| Crystal | Space group | System | Theory | Remark | Surface energy σ [J/m²] |
|---|---|---|---|---|---|
| K3LuF6(110) surface | Ia-3 | - | r²SCAN+rVV10 | - | 0.48 |
| Ir2Zn2Sb(010) surface | Pcca | - | DFT-r2SCAN | - | 0.99 |
| Sm5Ag2Sb(100) surface | I4/mcm | - | r²SCAN+rVV10 | - | 1.13 |
| Be2SeS(10-10) surface | P3m1 | - | DFT-r2SCAN | - | 0.53 |
| MnGaO3(111) surface | Ibca | - | DFT-r2SCAN | - | 0.97 |
| Cu3O2(O2) | P21/c | (100) surface | r²SCAN+U+rVV10 | - | 1.36 |
| TiPd3Cu2 | P-3m1 | (10-10) surface | DFT-r2SCAN | - | 1.79 |
| Ta2NbW5Os(910) surface | C2/m | - | DFT-r2SCAN | - | 3.16 |
| K2La(NO3)5·2H2O | Fdd2 | (110) surface | DFT-r2SCAN | - | 0.19 |
| TlBi2(0001) surface | P6/mmm | - | r²SCAN+rVV10 | - | 0.48 |
| Ti2Co3Ni3(10-10) surface | P-6m2 | - | DFT-r2SCAN | - | 2.47 |
| BeSi30N40(10-1) surface | Pm | - | DFT-r2SCAN | may be polar | 2.53 |
| Co2Ta4Se13(20-1) surface | C2/m | without spin polarization | r²SCAN+rVV10 | - | 0.18 |
| RbIr4GaAl2Ge(001) surface | I4mm | - | r²SCAN+rVV10 | - | 0.60 |
| thortveitite-type Mg2As2O7(110) surface | C2/m | - | DFT-r2SCAN | - | 0.61 |
| Ni4ZnGa6Ge2(0001) surface | R-3m | without spin polarization | DFT-r2SCAN | - | 0.96 |
| Ti3VRe2O(311) surface | Fd-3m | - | DFT-r2SCAN | - | 2.76 |
| W2MoZn | P4/nmm | (001) surface | DFT-r2SCAN | - | 0.92 |
| MnGe(10-11) surface | P63/mmc | - | DFT-r2SCAN | - | 1.28 |
| Bi4O7(-112) surface | P-1 | - | DFT-r2SCAN | perhaps lowered by a distortion | 0.65 |
| BiTaO4 | Pnna | (001) surface | DFT-r2SCAN | - | 0.94 |
| Mg3Ni2(211) surface | P4132 | without spin polarization | DFT-r2SCAN | - | 1.11 |
| ZrSn2N4(100) surface | Imma | - | r²SCAN+rVV10 | may be polar | 1.95 |
| SnGe5(2-10) surface | P-1 | - | r²SCAN+rVV10 | - | 1.12 |
| Sc2N(10-17) surface | R-3m | - | DFT-r2SCAN | - | 1.48 |
| MgNiIrIn(110) surface | F-43m | without spin polarization | DFT-PBEsol | - | 1.42 |
| Ni2CuSi(213) surface | I4/mmm | without spin polarization | DFT-PBEsol | - | 2.03 |
| Ge7Si9(100) surface | P1 | - | DFT-r2SCAN | may be polar | 1.43 |
| Hg2Zn2Se3S(032) surface | Pc | - | r²SCAN+rVV10 | - | 0.39 |
| Pa3BrO8(110) surface | C2/m | - | r²SCAN+rVV10 | - | 0.71 |
| Rb5Gd2Sc3O10(512) surface | Cmcm | - | r²SCAN+rVV10 | - | 0.90 |
| Ba2O(O2) | Pbcn | (111) surface | DFT-r2SCAN | - | 0.52 |